Formula; Functional; Result
Ho2O2Se(01-11) (P-3m1)/CoSb3(110) (Im-3); r2SCAN+rVV10; shortest distance across 1.81 Å
Ir(100) (Fm-3m)/RuSe2(100) (Pa-3); r2SCAN+rVV10; "shortest distance across 2.40 Å; interface dipole 1.11 eV"
Fm-3m Pt(111) on Fd-3m MgIn2S4(100), fit 2; r2SCAN+rVV10; "shortest distance across 2.22 Å; interface dipole 0.109 eV"
R-3m MoB2(10-14) on R-3m RbHoS2(10-14); r2SCAN+rVV10; "shortest distance across 2.58 Å; interface dipole 1.62 eV"
Pnma Ir2Si(001) on Pnnm In4Se3(100), fit 2; r2SCAN+rVV10; "shortest distance across 2.56 Å; interface dipole 0.618 eV"
Mg(0001) (P63/mmc)/CuNbO3(021) (C2/m); r2SCAN+rVV10; "shortest distance across 1.91 Å; interface dipole -0.719 eV"
Im-3m Na(100) on P-62m CaAgAs(10-10); r2SCAN+rVV10; "shortest distance across 2.87 Å; interface dipole -1.20 eV"
P63/mmc Be(0001) on P-4m2 InGaP2(100) [zincblende (110)]; r2SCAN+rVV10; "shortest distance across 2.24 Å; interface dipole 1.03 eV"
CuAu3(110) (Pm-3m)/InP(110) (F-43m); r2SCAN+rVV10; "shortest distance across 2.29 Å; interface dipole 0.0491 eV"
Cmcm Fe3Al2Si4(010) on Pnma Sb2Se3(100); r2SCAN+rVV10; "shortest distance across 2.38 Å; interface dipole -0.439 eV"
Ni3P(110) (I-4)/BaZrO3(100) (Pm-3m); r2SCAN+rVV10; "shortest distance across 2.03 Å; interface dipole 1.66 eV"
Ba2HfS4(001) (I4/mmm)/Si(111) (Fd-3m), fit 3; r2SCAN+rVV10; shortest distance across 2.20 Å